Computed values

Cu5Al2Si (I4/mmm), (100)-oriented surface, 7.5 Å film | HSE06 (remark: doubtful: the cells may differ in a second way, such as a distortion that only some of them made, so their differences needn't come from the stated change) | work function φ 4.2 eV
DyAgSn (P6_3mc), (10-10)-oriented surface, 4.1 Å film | PBEsol | magnetic moment per atom 1.6 μ_B/atom
rock-salt CdSe, antimony incorporated on the cadmium sublattice (SbCd), 1 in 16 | r2SCAN | substitution energy E_sub 0.8 eV
Y3AuZn2 (P4/mmm), neutral zinc-site vacancy (VZn), 24-atom cell, from the pure elements | PBEsol | formation energy E_f 1.4 eV
chalcopyrite copper aluminum diselenide, B-on-Cu substitution, site fraction 1/8 | r2SCAN+rVV10 (remark: doubtful: the moment doesn't fit the electron count, so bands are partly filled on this k-mesh) | total magnetization of the cell 0.667 μB | max. atomic spin moment m_s 0.182 μB
Cu3Au-type TiPt3, cadmium incorporated on the titanium sublattice (CdTi), 1 in 8 | r2SCAN (remark: doubtful) | density of states within about 0.4 eV of the Fermi energy 0.399 states/eV per atom
Ga5AlNP5 (Pm), neutral interstitial lithium atom (Li_i), 24-atom cell, from the pure elements | r2SCAN | formation energy E_f 0.2 eV
Mn2FeGaC (P4/mmm), neutral iron-site vacancy (VFe), 30-atom cell | r2SCAN | density of states within about 0.4 eV of the Fermi energy 0.447 states/eV per atom | spin polarization around the Fermi energy -26.42 % | total magnetization of the cell 48.74 μB | max. atomic spin moment m_s 3.229 μB
Zr2Si (P31m), tin incorporated on the silicon sublattice (SnSi) (site 1 of 2), 1 in 9 | mBEEF | density of states within about 0.4 eV of the Fermi energy 0.755 states/eV per atom
CoAg2Cu3 (P-3m1) | HSE06 (remark: doubtful: the cells may be in different spin or electronic states, so their differences needn't come from the stated change) | magnetic moment per atom 0.3 μ_B/atom
InGa3Al2P6 (C2), (100)-oriented surface, 5.9 Å film | r2SCAN | valence band maximum below the vacuum level 5.8 eV
FeCoSi, thin (010)-oriented layer, about 7 Å thick, with Hf for the outermost Co | PBEsol | mean nearest-neighbour distance 2.314 angstrom | height difference Δz between the highest and lowest atoms 7.084 angstrom | shortest interatomic distance between a substituted site and the remainder of the film 2.529 angstrom
Pt3Ni (Pmmm) | LDA | calculated band-gap energy 0.0 eV
Ti4AuZn (P4/mmm) | BLYP (remark: doubtful: it includes the strain energy of another functional's geometry) | formation energy -0.2 eV per atom
Hf4CN3 (P4/mmm), (110) surface, 11.3 Å film | HSE12s | density of states within about 0.2 eV of the Fermi energy 0.240 states/eV per atom
Fe7Ir (I4/mmm), neutral iron-site vacancy (VFe) (site 3 of 3), 32-atom cell, Ir-rich | PBEsol | formation energy E_f 2.2 eV